First-principles data

Q: What does r²SCAN ΔSCF on r²SCAN+rVV10 geometries give for a C atom (in CH3O; bonded to 3 H and O) of reacted MeOH (split into CH3O (on Y) and H (on O)) on C-type (bixbyite) Y₂O₃(111) without adsorbates (surface coverage 0.52 nm⁻²) (remark: its lab check passed, but had no case like this; other products may be lower)?
A: The C 1s core-level binding energy (CLBE, from the surface's pre-adsorption vacuum level, aligned to one measured peak) is 291.29 eV.

Q: What does TASK give for N_O point defect close to the interface of amorphous HfO₂ on amorphous InGa₃Zn₂O₈ (2.3 angstroms inside the InGa₃Zn₂O₈ (amorphous) from interface 1) (remark: one site in one model; a metastable level in HSE06; includes a wider rearrangement of the stack; the same calculation in HSE06 missed its lab check)?
A: The +3/+2 trap level above the valence band edge of amorphous InGa₃Zn₂O₈ is 1.44 eV and the +2/+1 trap level above the valence band edge of amorphous InGa₃Zn₂O₈ is 1.27 eV.

Q: What does DFT-r2SCAN give for the Mg_Si–B_C complex in 4H-SiC (on the quasi-cubic site of C and the quasi-cubic site of Si, net spin 1 μB at charge -2 and 0 μB at charge -3) (remark: the pair isn't bound at some charges; one charge would lose its carrier to a band; such values missed their lab check)?
A: The luminescence band width at 0 K for capture of a hole by the defect with charge -3 is 0.39 eV.

Q: What does DFT-r2SCAN give for an O atom (bonded to 1 In, 1 Ga and 1 Zn at 1.89 to 2.05 Å) in amorphous InGaZnO_x (In/Ga/Zn molar ratio 1/2/1) (defect-free, melt-quenched sample 7) (remark: such values missed their lab check; a learned potential made the glass)?
A: The ¹⁷O QCC (C_Q) is 5.06 MHz and the EFG asymmetry parameter η is 0.46.

Q: What does harmonic transition-state theory on optB88-vdW//rev-vdW-DF2 give for *RuH(PF₃) → *Ru(PF₃) + *H on the Al/Ru-terminated RuAl(110) facet (remark: the same calculation in rev-vdW-DF2 missed its lab check on barriers; the barrier may be far too high, as the path may not begin at the reactant's lowest pose)?
A: The log10 of the reverse reaction rate per site in s⁻¹ at unit coverages and 300 °C is 11.3.

Task: estimate the r²SCAN+rVV10 on r²SCAN geometries result for one impact of a neutral 8 eV He atom on clean W(100) surface (θ = 0°, trajectory passing 1.29 Å from one outermost W and 1.64 Å from a second outermost W, substrate at 0 K, snapshot at the projectile's peak force) (remark: not checked against measurements; one trajectory, not a mean).
Answer: E_pot − E_pot(slab at rest, projectile at ∞) 3.85 eV

Task: estimate the r²SCAN molecular dynamics result for the W PKA in WS₂ (2H, bonded to 6 S, 150 atoms at 0 K, r2SCAN+rVV10 lattice, kick [-1 0.73 0.27 -0.02], 55° off bond, 0.8 Å impact parameter with the W atom 3.1 Å ahead).
Answer: maximum displacement of the primary knock-on atom after a recoil of 6.91 eV 0.87 Å, maximum displacement of the primary knock-on atom after a recoil of 11.9 eV 1.21 Å, maximum displacement of the primary knock-on atom after a recoil of 17.2 eV 1.83 Å, maximum displacement of the primary knock-on atom after a recoil of 20.6 eV 1.91 Å, maximum displacement of the primary knock-on atom after a recoil of 24.8 eV 2.01 Å and maximum displacement of the primary knock-on atom after a recoil of 29.7 eV 2.11 Å

Q: What does ωB97M-V//ωB97X-D3(BJ) give for the gas-phase silylation Cu(dmap)2 + SiH2Cl2 → Cu(SiHCl2)(dmap) + Hdmap (Hdmap: 1-dimethylamino-2-propanol, dmap: 1-dimethylamino-2-propoxide) (remark: not checked against measurements)?
A: The 298 K reaction enthalpy is 89.6 kJ mol⁻¹, the molar Gibbs energy change on reaction at 100 °C and a pressure of 1 bar is 75.3 kJ mol⁻¹, the molar Gibbs energy change on reaction at 200 °C and a pressure of 1 bar is 71.9 kJ mol⁻¹, the molar Gibbs energy change on reaction at 300 °C and a pressure of 1 bar is 68.6 kJ mol⁻¹ and the molar Gibbs energy change on reaction at 400 °C and a pressure of 1 bar is 65.4 kJ mol⁻¹.

Task: estimate the rev-vdW-DF2//r²SCAN+rVV10 result for the etch step *Ga + *SbH2 + HF(g) → *Ga-F + SbH3(g) (HF turning SbH2 into SbH3; once the site has reacted with 2 HF) on (110)-oriented GaSb with a clean surface (1.58 nm² surface cell) (remark: not checked against measurements; other bonds change too; the reference surface relaxed to a lower form).
Answer: ΔE (separated reactants → separated products, best site) 0.04 eV

Q: What does LAK ΔSCF on r²SCAN geometries give for an In atom (neighbours O at 2.04, 2.05, 2.09, 2.17 and 2.24 Å; nearest metal Ga at 3.06 Å; 2.64 Å from the defect) at interstitial H (charge +1; as a hydroxyl; nearest metals Ga at 2.4 Å, Zn at 2.5 Å, In at 2.6 Å, In at 3.1 Å and Zn at 3.1 Å) in a-InGaZnO₄ (cooling rate 3 K/ps) (remark: not checked against measurements; a learned potential made the glass; without the cell's charged background, about 0.2 eV higher per unit of positive charge)?
A: The ΔBE(In 3d) relative to the In mean in the defect-free film is 0.00 eV.

Q: What does HSE06 on r²SCAN geometries give for an O atom (bonded to 2 In and 1 Ga at 1.99 to 2.14 Å) in amorphous InGaO_x (In/Ga = 1/2) (defect-free, melt-quenched sample 3) (remark: such values missed their lab check; a learned potential made the glass)?
A: The ¹⁷O QCC (C_Q) is 6.18 MHz.

Q: What does DFT-PBEsol give for magnesium- and silicon-codoped wurtzite GaN, with 8.33% and 8.33% of cation sites occupied, respectively ((0001) monodomain film, in-plane biaxial strain +2%, a single quasi-random Ga₄₀Mg₄Si₄N₄₈ configuration) (remark: the same calculation in r2SCAN+rVV10 missed its lab check)?
A: The d33,f along the film normal is 3.31 pm/V.

Task: estimate the DFT-r2SCAN result for an O atom (bonded to 1 In, 2 Ga and 1 Zn; 2.84 Å from the defect) at interstitial H (charge +1; as a hydroxyl; nearest metals Zn at 2.3 Å, Zn at 2.4 Å, Ga at 2.4 Å, Ga at 2.5 Å and In at 3.0 Å) in amorphous In-Ga-Zn oxide (In:Ga:Zn = 2:3:1) (remark: such values missed their lab check; a learned potential made the glass).
Answer: ¹⁷O QCC (C_Q) -2.56 MHz and EFG asymmetry parameter η 0.20

Task: estimate the DD-PBE0 + transition-state theory with r²SCAN prefactors result for H interstitial in an amorphous In-Hf mixed oxide (In:Hf = 5:1 by moles of metal) (N = 155 atoms, sample 4) (remark: a learned potential made the glass; the activation energy is too high, to judge by measurements on In-Ga-Zn oxides).
Answer: log10 of the defect diffusion coefficient in cm²/s for charge state +1 at 100 °C -18.4, log10 of the defect diffusion coefficient in cm²/s for charge state +1 at 200 °C -14.7, log10 of the defect diffusion coefficient in cm²/s for charge state +1 at 300 °C -12.4 and log10 of the defect diffusion coefficient in cm²/s for charge state +1 at 400 °C -10.7

Task: estimate the RPBE//rev-vdW-DF2 result for Ti(C₆H₆)₂* splitting into Ti(C₆H₆)* and C₆H₆* on the (111) facet of C54-TiSi₂, Si-terminated, with 13.2 H per nm² preadsorbed (surface cell area 1.82 nm²) (remark: the layer has a lower arrangement that the search missed; the surface itself rearranges; counts from the reactant's rearranged layer; the search may have missed a lower arrangement of the layer; may include a further rebuilding of the surface; any barrier to entering the layer is left out; DFT didn't follow the whole path; the saddle is mainly another motion than the bond's breaking).
Answer: apparent activation energy relative to the gas-phase reactant 1.51 eV

Task: estimate the DFT-r2SCAN result for an O atom (bonded to 3 Ga; 3.18 Å from the defect) at interstitial H (charge -1; as a hydroxyl; nearest metals Ga at 2.4 Å, In at 2.6 Å, Ga at 2.6 Å, Ga at 2.9 Å and In at 3.2 Å) in amorphous In-Ga oxide (In:Ga = 1:5) (remark: such values missed their lab check; a learned potential made the glass; metals trap two of the electrons, and in HSE06 such forms are almost never as stable as charge +1; includes a lasting rearrangement of the glass).
Answer: ¹⁷O QCC (C_Q) 6.60 MHz and EFG asymmetry parameter η 0.09

Q: What does DFT-HSE06 give for the Mgᵢ defect in ordered GeSe₀.₇₅S₀.₂₅ (P1̄) (ordered alloy) (remark: a further charge may be stable; a lower state may be missing; this method missed its lab check)?
A: The upper limit of the stable charge-state range is 2 e.

Q: What does ωB97M-V/SMD//B3LYP-D4 with 12 explicit outer waters plus a DLPNO-CCSD(T) correction found without them give for the exchange reaction C₂H₅NO₂ + [Ge(C₂H₄NO₂)(OH)₄]⁻ ⇌ H₂O + [Ge(C₂H₄NO₂)₂(OH)₃]⁻ in aq. solution (ligand, in any protonation state: glycinate) (remark: not checked against measurements, and ωB97M-V/SMD's mean absolute error on binding constants is 2.5 log units)?
A: The log Keq at 25 °C is -2.9.

Q: What does DFT-r2SCAN give for Ca on Al's site next to F on O's site in alpha-Al2O3 (R-3c) (in its lowest form at each charge) (remark: not checked against measurements)?
A: The relaxation volume ΔV_rel of the 0 charge state is 12.6 Å3, the formation energy sensitivity to equibiaxial tensile strain in the (001) plane for the defect with charge 0, ∂E_form/∂ε is -382 meV/%, the strain sensitivity of the defect formation energy under [100] uniaxial tensile stress, signed minimum over orientations (q = 0) is -152 meV/% and the highest slope of formation energy vs. tensile strain among defect orientations, uniaxial stress along [100], charge 0 is -109 meV/%.

Task: estimate the HSE06 on r²SCAN geometries result for an O atom (bonded to 3 In and 1 Ga; 3.48 Å from the defect) at an O vacancy (charge +2; the missing O was bonded to 3 In; nearest metals In at 2.0 Å, In at 2.3 Å, In at 2.4 Å, Ga at 3.1 Å and Ga at 3.4 Å) in amorphous InGaZnO_x (In/Ga/Zn molar ratio 3/2/1) (remark: such values missed their lab check; a learned potential made the glass).
Answer: ¹⁷O QCC (C_Q) -2.55 MHz

Q: What does PBE0-D3(BJ)/SMD//B3LYP-D4 give for the H₂O₂/HCl(aq) oxidation of GeH₃-H (Ge-H bond) (microsolvated by 3 additional waters, 1 M etchant with its components preassociated, oxidation in a single step) (remark: this method missed its lab check; the change with temperature is unreliable; B3LYP-D4 and ωB97M-V disagree, so the saddle may be misplaced; ωB97M-V's barriers for Ge and SiGe are far above those from measured etch rates)?
A: The log₁₀(k_TST/s⁻¹) per bond (80 °C, [preassociated etchant] = 1 M) is -4.4.

Task: estimate the r²SCAN+rVV10 result for the reaction O-H* + O-Mg(OH)* → (O)2Mg* + H2O (condensation; following O-H* + MgCp2 → O-Mg(C5H5)* + CpH and then O-Mg(C5H5)* + H2O → O-Mg(OH)* + CpH; the grafted Mg is bonded to one O and two OH of the surface) on amorphous SiO₂ surface with 4.1 OH groups per square nanometer (1.45 nm² supercell) (remark: not checked against measurements; one patch of a glass that a learned potential made; the starting surface has a lower form).
Answer: reaction energy to the separated products 0.99 eV, ΔEr to the adsorbed state, before desorption -0.12 eV and desorption energy of the gaseous byproduct 1.12 eV

Task: estimate the ωB97M-V/SMD//B3LYP-D4 with no outer waters result for [Al(C₃H₂O₄)₃]3- (solvent: water) (octahedral, singlet, ligand bound by 6 carboxyl O; ligand, in any protonation state: malonate).
Answer: IAO net charge q(Al) 1.36 e and mean intrinsic atomic orbital charge per malonate ligand -1.45 e

Q: What does harmonic transition-state theory on optB88-vdW//rev-vdW-DF2 give for the reaction Pt(CH3)(CO)2* → Pt(CO)2* + CH3* on Pt(111) (remark: the same calculation in rev-vdW-DF2 missed its lab check on barriers; the barrier may be too low, as DFT didn't follow the whole path; an earlier saddle may be higher)?
A: The log10 of the reverse reaction rate per site in s⁻¹ at unit coverages and 300 °C is 6.1.